At the DFT (r2SCAN) level, orthorhombic Mg2IrZn in #63 shows an unscreened intraband plasma energy of 4.37 eV, a minimum unscreened ħω_p over polarizations of 3.14 eV, an energy of the lowest plasmon mode of 13.31 eV, a fraction of incident sunlight absorbed by an opaque specimen of 44 %, a luminous transmittance of a 10 nm thick film of 26 % and a spectral width of the hyperbolic regime of 0.00 eV.